Calculated properties

compound  space group  system  method  modulus of rigidity [GPa]  Young's modulus (Y) [GPa]
Ti₃HC₂O₂  P3̄m1  -  DFT (PBE)  98  256
ZrMoB₂  Pmc2₁  -  r2SCAN meta-GGA  175  421
silylsodium  R3m  -  r2SCAN meta-GGA  2.6  7
GdRu₂Si₂  I4/mmm  -  r2SCAN+rVV10  88.3  224
YAuPb  F4̄3m  -  r2SCAN meta-GGA  39  101
CsSrBi  Pnma  -  r2SCAN+rVV10  10  26
CaSm₄Ni₂B₆  R3̄m  -  r2SCAN meta-GGA  61.1  146
KAgO2  Pmmm  -  r2SCAN meta-GGA  24  63
NaRh₆SiP₃  P6̄m2  -  r2SCAN meta-GGA  72  194
V₆ReHg  Pm3̄  -  r2SCAN meta-GGA  92  241
LaCuSb  P6₃/mmc  -  r2SCAN meta-GGA  47  118
ZrZnGe  P4/nmm  no spin  r2SCAN meta-GGA  54  141